First-principles data

r2SCAN+rVV10 predicts that Sc7Sb2Te2 in Imm2 (remark: the magnetic order is undecided) has a net magnetic moment of 0.1 μB per atom.

r²SCAN predicts that the hexagonal MgIr₂(20-23) surface in P6₃/mmc has a surface energy of 2.0 J/m².

When Cs2TiCl6 (Fm-3m) is measured, the formation enthalpy is -1797 kJ/mol. r2SCAN+rVV10 predicts that Cs2TiCl6 in Fm-3m has a formation energy of -2.2 eV per atom.

HSE06+D3 predicts that tetragonal LiCd₂InTe₄ in I-42m has a calculated band gap of 2.1 eV.